Computed values

Formula & Symmetry & Method & Result \\
\hline
C₁₆H₃₂CoN₂O₁₆P₄ & P1̄, no. 2 & r²SCAN+rVV10 shifted to the HSE06 gap & n (λ = 589 nm, E at 30° to b) 1.48; nc(589 nm) 1.58; refractive index n at 46° from [100] (λ = 589 nm) 1.60 \\
NdSe₂ & P2₁/c, no. 14 & r²SCAN+rVV10 shifted to the HSE06 gap & refractive index along the a axis at 589 nm 3.17; nc(589 nm) 4.94; refractive index at 589 nm for light polarized along b 5.02 \\
AgVO₅Se & Pbcm, no. 57 & r²SCAN shifted to the HSE06 gap & refractive index along the a axis at 589 nm 2.19; refractive index at 589 nm for light polarized along b 2.40; nc(589 nm) 2.78 \\
C₁₃H₁₁ClO₄ & P1̄, no. 2 & r²SCAN+rVV10 shifted to the HSE06 gap & refractive index n at 29° from [100] (λ = 589 nm) 1.61; n (λ = 589 nm, E at 38° to b) 1.85; refractive index at 46° from [001] at a wavelength of 589 nm 2.13 \\
Nb₁₀Sr₃Ba₂O₃₀ & P1, no. 1 & r²SCAN shifted to the HSE06 gap & refractive index at 47° from [001] at a wavelength of 589 nm 2.17; refractive index n at 25° from [100] (λ = 589 nm) 2.25; refractive index at 43° from [001] at a wavelength of 589 nm 2.26 \\
Y₄N₂SeS₂ & C2/m, no. 12 & r²SCAN shifted to the HSE06 gap & refractive index at 52° from [001] at a wavelength of 589 nm 2.51; refractive index n at 14° from [100] (λ = 589 nm) 2.55; refractive index at 589 nm for light polarized along b 2.57 \\
SrMgZn2F8 & Cmmm & r²SCAN shifted to the HSE06 gap & refractive index along the a axis at 589 nm 1.45; refractive index at 589 nm for light polarized along b 1.45; nc(589 nm) 1.48 \\
Hf2Ir2BiSb & Pm & r²SCAN shifted to the HSE06 gap with spin–orbit coupling & refractive index at 49° from [001] at a wavelength of 589 nm 4.37; refractive index at 589 nm for light polarized along b 4.39; refractive index n at 29° from [100] (λ = 589 nm) 4.43 \\